Computed values

rev-vdW-DF2 predicts that CO adsorbed on Al-terminated Al3Ti(110) has a zero-point energy change on adsorption of 0.06 eV, a net Bader charge on the adsorbate of -0.76 e, a work function change on adsorption (one adsorbate per 1.4 nm²) of 0.17 eV and a highest harmonic wavenumber of the adsorbate of 1777 cm-1. rev-vdW-DF2 gives CH3C(NH)NH2 on the (0001) surface of cobalt a zero-point energy change on adsorption of 0.04 eV, a net Bader charge on the adsorbate of -0.34 e, a work function change on adsorption (one adsorbate per 0.85 nm²) of -1.45 eV and a highest harmonic wavenumber of the adsorbate of 3405 cm-1. rev-vdW-DF2 predicts that AlF3 adsorbed on Mo(110) has a zero-point energy change on adsorption of 0.01 eV, a net Bader charge on the adsorbate of -0.48 e, a work function change on adsorption (one adsorbate per 1.12 nm²) of 0.66 eV and a highest harmonic wavenumber of the adsorbate of 823 cm-1. rev-vdW-DF2 predicts that CpH adsorbed on Si-terminated MnP-type RhSi(011) (axes b < a < c) has a zero-point energy change on adsorption of 0.06 eV, a net Bader charge on the adsorbate of -1.14 e, a work function change on adsorption (one adsorbate per 1.58 nm²) of -0.34 eV and a highest harmonic wavenumber of the adsorbate of 3099 cm-1. rev-vdW-DF2 predicts that Co(CH2CHCH2)(CO)3 adsorbed on Al/Co-terminated CoAl(110) has a zero-point energy change on adsorption of -0.09 eV, a net Bader charge on the adsorbate of -0.73 e, a work function change on adsorption (one adsorbate per 1.6 nm²) of 0.25 eV and a highest harmonic wavenumber of the adsorbate of 3052 cm-1. rev-vdW-DF2 gives SiCl2 adsorbed on Rh(111) a zero-point energy change on adsorption of 0.04 eV, a net Bader charge on the adsorbate of 0.47 e, a work function change on adsorption (one adsorbate per 1.01 nm²) of 0.04 eV and a highest harmonic wavenumber of the adsorbate of 556 cm-1. rev-vdW-DF2 gives WO2I on the (110) surface of tungsten (remark: some starts fell apart, so it may be short-lived) a zero-point energy change on adsorption of 0.02 eV, a net Bader charge on the adsorbate of -1.36 e, a work function change on adsorption (one adsorbate per 1.14 nm²) of -0.30 eV and a highest harmonic wavenumber of the adsorbate of 701 cm-1. rev-vdW-DF2 predicts that SiH3I* on mixed Ru/Si-terminated RuSi(110) (CsCl structure) (remark: a pose with a barely broken bond is lower; some starts fell apart, so it may be short-lived) has a zero-point energy change on adsorption of -0.03 eV, a net Bader charge on the adsorbate of 0.04 e, a work function change on adsorption (one adsorbate per 0.97 nm²) of -0.04 eV and a highest harmonic wavenumber of the adsorbate of 2150 cm-1.